Computed values

In the lab, bulk Sb2Se3 (phase not stated) shows a smallest direct gap of 1.17 eV (polycrystal, stoichiometric). Calculations on a sheet of rhombohedral Sb2Se3 in R-3m (2 layers) with PBE+D3(BJ) yield a computed smallest direct gap of 0.333 eV.

Calculations on a (0001)-oriented surface of beta-Si$_{3}$N$_{4}$ (5.8 Å film) with HSE06@PBE yield an ionization energy of 7.07 eV.

With DFT-PBE, we obtain for KRbHfCl$_{6}$ in F$\bar{4}$3m a mean electronic relative permittivity of 2.732, a long-wavelength refractive index (mean over directions) of 1.653 and a birefringence (extraordinary less ordinary index) of 0.000.

When GeTe (R3m) is measured, the electron affinity is 4.2 eV (2e+20 carriers per cm³, from Al-Al2O3-GeTe junction, tunnelling). With DFT-r2SCAN, we obtain for the (100) surface of cubic GeTe in Fm-3m (17.9 Å film) (remark: doubtful: the cells may differ in a second way, such as a distortion that only some of them made, so their differences needn't come from the stated change) an electron affinity of 3.83 eV.

Experimentally, GeSe2 (phase not stated) has a formation enthalpy of -90 kJ/mol (298 K). Calculations on GeSe$_{2}$ in P3$_{1}$21 with MACE-MPA-0 (machine-learned potential) yield a formation energy of -0.19 eV per atom.

With DFT-PBE, we obtain for SiO$_{2}$ in C2 a lattice constant a of 7.664 Å, a lattice constant b of 12.06 Å and a lattice constant c of 4.963 Å.

With DFT-PBEsol, we obtain for a (001)-oriented surface of pyrite-type AuSb$_{2}$ (10.2 Å film) a work function of 4.28 eV.

Calculations on a (11$\bar{2}$0)-oriented surface of In$_{2}$PAs in R3m (8.6 Å film) with DFT-r2SCAN (remark: doubtful: it includes the strain energy of another functional's geometry) yield a surface energy of 0.61 J/m².